Simulation summary

Calculations on the aqueous cleavage of the Si-O bond of SiH3-OSiH3 (a cluster model of hydrogen silsesquioxane) by water (helped by H3PO4) (3 further explicit waters, etchant at 1 mol/L, an alternative to the lowest path found, associative path) with PBE0-D3(BJ)/SMD//B3LYP-D4 (remark: this method missed its lab check) yield a Gibbs free energy barrier at 25 °C (largest rise from the reactants or any preceding minimum) of 74.8 kJ mol⁻¹.
Calculations on the Si–H bond-breaking reaction of SiGe with HF in aqueous media (cluster model: SiH(GeH3)2–H) (extra explicit waters: 3, etchant: 1 M, mechanism: direct (no adduct), path: alternative to the lowest found) with LC-ωPBE-D3(BJ)/SMD//B3LYP-D4 (remark: this method missed its lab check) yield a Gibbs free energy barrier at 25 °C (largest rise from the reactants or any preceding minimum) of 94.6 kJ mol⁻¹.
With r²SCAN-D4/SMD//B3LYP-D4, we obtain for the oxidative attack of H2O2 on the Ge–Si bond of the Ge(SiH3)(OH)2–SiH3 cluster model of SiGe in water (alternative path (not the lowest found) via multi-step oxidation, 6 extra explicit waters, 1 M etchant) (remark: this method missed its lab check; ωB97M-V's barriers for Ge and SiGe are far above those from measured etch rates) a Gibbs free energy barrier at 25 °C (largest rise from the reactants or any preceding minimum) of 65.1 kJ mol⁻¹.
With LC-ωPBE-D3(BJ)/SMD//B3LYP-D4, we obtain for the aqueous cleavage of the Si-N bond of Si(CH3)(NH2)2-NHSiH3 (a cluster model of SiCN) by H3PO4 (3 further explicit waters, etchant at 1 mol/L, associative path) (remark: this method missed its lab check; probably overstates the barrier, as another protonated group would leave first; ωB97M-V's Si-N barriers are far below those from measured etch rates) a Gibbs free energy barrier at 25 °C (largest rise from the reactants or any preceding minimum) of 54.4 kJ mol⁻¹ and a lg(k/s⁻¹) per bond from Eyring theory at 25 °C and c(etchant) = 1 mol/L of 3.3.
Calculations on the aqueous cleavage of the Si-Si bond of Si(SiH3)2(OH)-SiH3 (a cluster model of silicon) by F⁻ (3 further explicit waters, etchant at 1 mol/L, associative path) with DLPNO-CCSD(T)/CBS//B3LYP-D4 plus ωB97M-V/SMD solvation (remark: this method missed its lab check) yield a Gibbs free energy barrier at 25 °C (largest rise from the reactants or any preceding minimum) of 74.4 kJ mol⁻¹ and a lg(k/s⁻¹) per bond from Eyring theory at 25 °C and c(etchant) = 1 mol/L of -0.2.
Calculations on the rupture of the Si–N bond of Si(NH2)3-NH2 (a molecular model of silicon nitride) by the OH⁻ anion together with the N(CH3)4⁺ cation in water (associative mechanism, 3 additional explicit waters, preformed etchant complex at 1 mol/L) with ωB97M-V/C-PCM//B3LYP-D4 (remark: this method missed its lab check; ωB97M-V's Si-N barriers are far below those from measured etch rates) yield a Gibbs free energy barrier at 25 °C (largest rise from the reactants or any preceding minimum) of 62.0 kJ mol⁻¹ and a common logarithm of the transition-state theory (TST) rate per bond per second with 1 molar pre-associated etchant at 25 °C of 1.9.
With LC-ωPBE-D3(BJ)/SMD//B3LYP-D4, we obtain for Si–O bond cleavage in Si(OH)2F-OSi(OH)3 (a cluster model of SiO2) by HF2⁻ in aqueous solution (microsolvated by 3 extra waters, 1 mol/L etchant, associative route) (remark: this method missed its lab check) a Gibbs free energy barrier at 25 °C (largest rise from the reactants or any preceding minimum) of 45.6 kJ mol⁻¹ and a lg(k/s⁻¹) per bond from Eyring theory at 25 °C and c(etchant) = 1 mol/L of 4.8.
With LC-ωPBE-D3(BJ)/SMD//B3LYP-D4, we obtain for the aqueous GeH2(GeH3)-H + OH⁻ reaction (Ge–H scission in a cluster model of Ge) (microsolvated by 3 additional H2O, c(etchant) = 1 mol/L, direct path without an adduct) (remark: this method missed its lab check; rough, as its top isn't a saddle; ωB97M-V's barriers for Ge and SiGe are far above those from measured etch rates) a Gibbs free energy barrier at 25 °C (largest rise from the reactants or any preceding minimum) of 132.3 kJ mol⁻¹ and a lg(k/s⁻¹) per bond from Eyring theory at 25 °C and c(etchant) = 1 mol/L of -10.4.
With r²SCAN-D4/SMD//B3LYP-D4, we obtain for aqueous Si-Ge scission with F⁻ as the etching species (SiH(SiH3)2-GeH3 cluster for SiGe) (extra explicit waters: 3, etchant: 1 M, mechanism: direct (no adduct), path: alternative to the lowest found) (remark: this method missed its lab check; ωB97M-V's barriers for Ge and SiGe are far above those from measured etch rates) a Gibbs free energy barrier at 25 °C (largest rise from the reactants or any preceding minimum) of 94.0 kJ mol⁻¹.
With LC-ωPBE-D3(BJ)/SMD//B3LYP-D4, we obtain for the wet-etch reaction in which aqueous HF2⁻ breaks the Si-Si bond of silicon modeled as a SiH2(OH)-SiH2OH cluster (microsolvated by 3 extra waters, 1 mol/L etchant, associative route) (remark: this method missed its lab check) a Gibbs free energy barrier at 25 °C (largest rise from the reactants or any preceding minimum) of 88.2 kJ mol⁻¹ and a lg(k/s⁻¹) per bond from Eyring theory at 25 °C and c(etchant) = 1 mol/L of -2.7.
Calculations on the aqueous cleavage of the Si-Si bond of Si(OH)-Si at a corner of a ten-atom cage cut from silicon and capped with H, as on a (111) face (a cluster model of silicon) by OH⁻ (3 further explicit waters, etchant at 1 mol/L, direct path with no adduct) with ωB97M-V/C-PCM//B3LYP-D4 (remark: this method missed its lab check; a lower path may exist) yield a Gibbs free energy barrier at 25 °C (largest rise from the reactants or any preceding minimum) of 83.1 kJ mol⁻¹ and a lg(k/s⁻¹) per bond from Eyring theory at 25 °C and c(etchant) = 1 mol/L of -1.8.
With PBE0-D3(BJ)/SMD//B3LYP-D4, we obtain for the aqueous cleavage of the Si-O bond of Si(CH3)3-OSi(OH)3 (a cluster model of a silylated oxide or low-k film) by OH⁻ (3 further explicit waters, etchant at 1 mol/L, associative path) (remark: this method missed its lab check) a Gibbs free energy barrier at 25 °C (largest rise from the reactants or any preceding minimum) of 90.9 kJ mol⁻¹ and a lg(k/s⁻¹) per bond from Eyring theory at 25 °C and c(etchant) = 1 mol/L of -3.1.
With ωB97M-V/C-PCM//B3LYP-D4, we obtain for Si–N bond cleavage by aqueous OH⁻ in the silicon nitride cluster model Si(NHSiH3)(NH2)2-NHSiH3 (microsolvated by 3 extra waters, 1 mol/L etchant, associative route) (remark: this method missed its lab check; ωB97M-V's Si-N barriers are far below those from measured etch rates) a Gibbs free energy barrier at 25 °C (largest rise from the reactants or any preceding minimum) of 66.4 kJ mol⁻¹ and a lg(k/s⁻¹) per bond from Eyring theory at 25 °C and c(etchant) = 1 mol/L of 1.2.
With ωB97M-V/C-PCM//B3LYP-D4, we obtain for the aqueous reaction of H3PO4 with Si(NH2)2(OH)–NHSiH3 (a molecular model of silicon nitride) to cleave the Si–N linkage (microsolvated by 3 extra waters, 1 mol/L etchant, associative route) (remark: this method missed its lab check; probably overstates the barrier, as another protonated group would leave first; ωB97M-V's Si-N barriers are far below those from measured etch rates) a Δ‡G at 25 °C (greatest increase from the reactants or any preceding local minimum, counting those off the path) of 55.4 kJ mol⁻¹ and a lg(k/s⁻¹) per bond from Eyring theory at 25 °C and c(etchant) = 1 mol/L of 3.1.
With ωB97M-V/SMD//B3LYP-D4, we obtain for Ge cluster model GeHF2-GeH3 undergoing Ge-Ge oxidation by peroxyacetic acid in water (3 additional explicit water molecules, 1 M etchant, stepwise oxidation) (remark: this method missed its lab check; ωB97M-V's barriers for Ge and SiGe are far above those from measured etch rates) a Gibbs free energy barrier at 25 °C (largest rise from the reactants or any preceding minimum) of 115.6 kJ mol⁻¹, a lg(k/s⁻¹) per bond from Eyring theory at 25 °C and c(etchant) = 1 mol/L of -7.5 and a log k2 (Eyring, per bond, k2 in M⁻¹ s⁻¹, 25 °C, infinite dilution) of -7.5.
Calculations on the Ge-Ge bond-breaking attack of HF2⁻(aq) on the Ge(GeH3)(OH)2-GeH3 cluster model of germanium (microsolvated by 3 extra waters, 1 mol/L etchant, associative route) with LC-ωPBE-D3(BJ)/SMD//B3LYP-D4 (remark: this method missed its lab check; a lower path may exist; ωB97M-V's barriers for Ge and SiGe are far above those from measured etch rates) yield a Gibbs free energy barrier at 25 °C (largest rise from the reactants or any preceding minimum) of 153.5 kJ mol⁻¹ and a lg(k/s⁻¹) per bond from Eyring theory at 25 °C and c(etchant) = 1 mol/L of -14.1.
Calculations on the aqueous cleavage of the Sn-O bond of Sn(OH)3-OZn(OH)(H2O)2 (a cluster model of an oxide of In, Ga, Zn or Sn, such as IGZO or ITO) by acid hydrolysis with H3O⁺ (3 extra explicit H2O, [etchant] = 1 M, hydrolysis pathway) with ωB97M-V/C-PCM//B3LYP-D4 (remark: this method missed its lab check; the metal has fewer neighbors than in many solids, so may react far more easily than its film; the metal may hold too few waters; ωB97M-V's barriers on metals are below measured ones; forms with a further bridge, which can be much lower, were left out) yield a Gibbs free energy barrier at 25 °C (largest rise from the reactants or any preceding minimum) of 80.8 kJ mol⁻¹ and a lg(k/s⁻¹) per bond from Eyring theory at 25 °C and c(etchant) = 1 mol/L of -1.4.
Calculations on aqueous hydrolysis of the silicon–nitrogen bond by H2O in silicon nitride modeled as the Si(NH2)2F-NHSiH3 cluster (1 further explicit water, in pure water, associative path) with r²SCAN-D4/SMD//B3LYP-D4 (remark: this method missed its lab check; ωB97M-V's Si-N barriers are far below those from measured etch rates) yield a Gibbs free energy barrier at 25 °C (largest rise from the reactants or any preceding minimum) of 60.5 kJ mol⁻¹ and a per-bond log10 TST rate (rate in s⁻¹) in water alone at T = 25 °C of 2.2.
With ωB97M-V/SMD//B3LYP-D4, we obtain for the aqueous oxidation of the Si-Si bond of SiH2-SiH2 in the ring SiH2(SiH2)5 (a cluster model of amorphous silicon) by HO2⁻ (alternative path (not the lowest found) via multi-step oxidation, 3 extra explicit waters, 1 M etchant) (remark: this method missed its lab check) a Gibbs free energy barrier at 25 °C (largest rise from the reactants or any preceding minimum) of 56.6 kJ mol⁻¹.
Calculations on the Si-O bond-breaking reaction between the SiON model cluster Si(NH2)2(OH)-OSiH3 and water in aqueous solution (associative mechanism, in pure water, 3 extra water molecules treated explicitly) with ωB97M-V/C-PCM//B3LYP-D4 (remark: this method missed its lab check; probably overstates the barrier, as another protonated group would leave first) yield a Δ‡G at 25 °C (greatest increase from the reactants or any preceding local minimum, counting those off the path) of 71.6 kJ mol⁻¹ and a per-bond log10 TST rate (rate in s⁻¹) in water alone at T = 25 °C of 0.3.
Calculations on Si–N bond cleavage in Si(NH2)3-NHSi(CH3)3 (a cluster model of SiCN) by HF in aqueous solution (microsolvated by 3 extra waters, 1 mol/L etchant, associative route) with LC-ωPBE-D3(BJ)/SMD//B3LYP-D4 (remark: this method missed its lab check; probably overstates the barrier, as another protonated group would leave first; ωB97M-V's Si-N barriers are far below those from measured etch rates) yield a Gibbs free energy barrier at 25 °C (largest rise from the reactants or any preceding minimum) of 49.6 kJ mol⁻¹ and a lg(k/s⁻¹) per bond from Eyring theory at 25 °C and c(etchant) = 1 mol/L of 4.1.
Calculations on Sn–O bond cleavage in Sn(OH)2F-OSn(OH)3 (a cluster model of SnO2) by HF together with H3O⁺ in aqueous solution (via initial addition of the incoming ligand to the metal, 1 M etchant as a preformed complex, 3 added explicit waters) with LC-ωPBE-D3(BJ)/SMD//B3LYP-D4 (remark: this method missed its lab check; the metal has fewer neighbors than in many solids, so may react far more easily than its film; the metal may hold too few waters; ωB97M-V's barriers on metals are below measured ones; forms with a further bridge, which can be much lower, were left out) yield a Gibbs free energy barrier at 25 °C (largest rise from the reactants or any preceding minimum) of 65.6 kJ mol⁻¹ and a common logarithm of the transition-state theory (TST) rate per bond per second with 1 molar pre-associated etchant at 25 °C of 1.3.
With ωB97M-V/SMD//B3LYP-D4, we obtain for the aqueous cleavage of the Si-O bond of Si((CH2)3NH2)(OH)2-OSiH3 (a cluster model of a low-k film or a silane's monolayer) by HF with H3O⁺ (associative mechanism, 3 additional explicit waters, preformed etchant complex at 1 mol/L) (remark: this method missed its lab check) a Gibbs free energy barrier at 25 °C (largest rise from the reactants or any preceding minimum) of 43.9 kJ mol⁻¹ and a common logarithm of the transition-state theory (TST) rate per bond per second with 1 molar pre-associated etchant at 25 °C of 5.1.
With LC-ωPBE-D3(BJ)/SMD//B3LYP-D4, we obtain for the aqueous cleavage of the Si-N bond of Si(NH2)3-NHSiH3 (a cluster model of silicon nitride) by H2O2 (keeping its O-O bond) (microsolvated by 3 extra waters, 1 mol/L etchant, associative route) (remark: this method missed its lab check; ωB97M-V's Si-N barriers are far below those from measured etch rates) a Gibbs free energy barrier at 25 °C (largest rise from the reactants or any preceding minimum) of 53.6 kJ mol⁻¹ and a lg(k/s⁻¹) per bond from Eyring theory at 25 °C and c(etchant) = 1 mol/L of 3.4.
With DLPNO-CCSD(T)/CBS//B3LYP-D4 plus ωB97M-V/SMD solvation, we obtain for Si(CH3)2(OH)–OH + HF (aqueous Si–O cleavage, low-k organosilicate cluster model) (extra explicit waters: 3, etchant: 1 M, mechanism: direct (no adduct), path: alternative to the lowest found) (remark: this method missed its lab check) a Gibbs free energy barrier at 25 °C (largest rise from the reactants or any preceding minimum) of 108.7 kJ mol⁻¹.
With r²SCAN-D4/SMD//B3LYP-D4, we obtain for the aqueous-phase hydrolysis of the In-P linkage by water in the In(OH)2(H2O)-PH2 cluster representing InP (extra explicit H2O: 2, medium: pure water, reaction: hydrolysis) (remark: this method missed its lab check; the metal has fewer neighbors than in many solids, so may react far more easily than its film; the metal may hold too few waters; ωB97M-V's barriers on metals are below measured ones) a Gibbs free energy barrier at 25 °C (largest rise from the reactants or any preceding minimum) of 79.4 kJ mol⁻¹ and a per-bond log10 TST rate (rate in s⁻¹) in water alone at T = 25 °C of -1.1.
With ωB97M-V/SMD//B3LYP-D4, we obtain for the aqueous cleavage of the Si-O bond of Si(OH)-O at a corner of the prism Si6O9, on the edge between its two triangles, whose other corners bear H (a cluster model of SiO2) by HF with H3O⁺ (3 further explicit waters, etchant at 1 mol/L, its parts already together, a second alternative to the lowest path found, associative path) (remark: this method missed its lab check) a Gibbs free energy barrier at 25 °C (largest rise from the reactants or any preceding minimum) of 73.2 kJ mol⁻¹.
With ωB97M-V/C-PCM//B3LYP-D4, we obtain for the aqueous cleavage of the Ga-N bond of Ga(OH)2(H2O)-NHGa(OH)2(H2O) (a cluster model of GaN) by HF2⁻ (3 further explicit waters, etchant at 1 mol/L, an alternative to the lowest path found, a path on which the metal first binds the new group) (remark: this method missed its lab check; the metal has fewer neighbors than in many solids, so may react far more easily than its film; the metal may hold too few waters; ωB97M-V's barriers on metals are below measured ones; forms with a further bridge, which can be much lower, were left out) a Gibbs free energy barrier at 25 °C (largest rise from the reactants or any preceding minimum) of 61.1 kJ mol⁻¹.
Calculations on the aqueous cleavage of the Si-F bond of Si(SiH3)3-F (a cluster model of silicon after a halogen's etch) by HO2⁻ (keeping its O-O bond) (extra explicit waters: 3, etchant: 1 M, mechanism: associative, path: alternative to the lowest found) with PBE0-D3(BJ)/SMD//B3LYP-D4 (remark: this method missed its lab check; rough, as a constrained structure stands in for a saddle) yield a Gibbs free energy barrier at 25 °C (largest rise from the reactants or any preceding minimum) of 41.5 kJ mol⁻¹.
With ωB97M-V/SMD//B3LYP-D4, we obtain for Ge–Si bond cleavage in GeH(GeH3)2-SiH3 (a cluster model of SiGe) by OH⁻ in aqueous solution (microsolvated by 3 additional H2O, c(etchant) = 1 mol/L, direct path without an adduct) (remark: this method missed its lab check; ωB97M-V's barriers for Ge and SiGe are far above those from measured etch rates) a Gibbs free energy barrier at 25 °C (largest rise from the reactants or any preceding minimum) of 124.8 kJ mol⁻¹, a lg(k/s⁻¹) per bond from Eyring theory at 25 °C and c(etchant) = 1 mol/L of -9.1 and a log k2 (Eyring, per bond, k2 in M⁻¹ s⁻¹, 25 °C, infinite dilution) of -9.1.
Calculations on the aqueous oxidation of the Ga-As bond of Ga(OH)2(H2O)-AsH2 (a cluster model of GaAs) by H2O2 with H3O⁺ (3 further explicit waters, etchant at 1 mol/L, its parts already together, multistep oxidation) with PBE0-D3(BJ)/SMD//B3LYP-D4 (remark: this method missed its lab check; B3LYP-D4 and ωB97M-V disagree, so the saddle may be misplaced; the metal has fewer neighbors than in many solids, so may react far more easily than its film; the metal may hold too few waters; ωB97M-V's barriers on metals are below measured ones) yield a Gibbs free energy barrier at 25 °C (largest rise from the reactants or any preceding minimum) of 97.0 kJ mol⁻¹ and a common logarithm of the transition-state theory (TST) rate per bond per second with 1 molar pre-associated etchant at 25 °C of -4.2.
With ωB97M-V/C-PCM//B3LYP-D4, we obtain for the aqueous cleavage of the Si-N bond of Si(NH2)(OH)2-N(SiH3)2 (a cluster model of silicon nitride) by HF (3 further explicit waters, etchant at 1 mol/L, associative path) (remark: this method missed its lab check; probably overstates the barrier, as another protonated group would leave first; a lower path may exist; ωB97M-V's Si-N barriers are far below those from measured etch rates) a Gibbs free energy barrier at 25 °C (largest rise from the reactants or any preceding minimum) of 73.2 kJ mol⁻¹ and a lg(k/s⁻¹) per bond from Eyring theory at 25 °C and c(etchant) = 1 mol/L of 0.0.